{"compound": "AlFeCo₂", "space_group": "P4/mmm, no. 123", "system": "(110) facet", "method": "r2SCAN", "E_surf [J/m²]": 2.4}
{"compound": "Mg3Fe12Ni8B6", "space_group": "Fm-3m", "system": "(111) surface", "method": "r2SCAN", "E_surf [J/m²]": 2.2}
{"compound": "Y₂CaS₄", "space_group": "P2/m, no. 10", "system": "(001) facet", "method": "r2SCAN+rVV10", "E_surf [J/m²]": 0.7}
{"compound": "BeNb₄Si", "space_group": "P4/mcc, no. 124", "system": "(101) facet", "method": "r2SCAN", "E_surf [J/m²]": 2.7}
{"compound": "Ni₃MoTi₄", "space_group": "Cmcm, no. 63", "system": "(401) facet", "method": "PBEsol", "E_surf [J/m²]": 2.1}
{"compound": "pyrochlore Tc₂Bi₂O₇", "system": "(111) facet", "method": "r2SCAN+rVV10", "E_surf [J/m²]": 1.2}
{"compound": "Li2CdGe", "space_group": "Fm-3m", "system": "(100) surface", "method": "r2SCAN+D4", "E_surf [J/m²]": 0.8}
{"compound": "AlGa₂ScO₆", "space_group": "R3, no. 146", "system": "(011̄2) facet", "method": "r2SCAN", "E_surf [J/m²]": 1.5}